orthorhombic NaCrP2S6 (Fdd2, no. 43), (101) surface plane / r2SCAN (remark: may be polar) / surface energy σ: 0.35 J/m^2